First-principles data

Be substituting for Al (BeAl) in alpha-Al2O3 (defect charge +2, C3 point symmetry) was studied in RPBE at r2SCAN's lattice (remark: the ground state's spin is unsure), where its mean separation of the defect's beryllium atom from 3 neighbouring oxygen atoms equals 1.583 Å.
Within PBEsol at r2SCAN's lattice, a defect pair of Be substituting for Ga and Fe substituting for Ga (BeGa–FeGa) in beta-Ga2O3 (defect charge 0, Ga_6c and Ga_4c sites, C1 point symmetry) is found to have a mean separation of the defect's beryllium atom from 3 neighbouring oxygen atoms of 1.601 Å.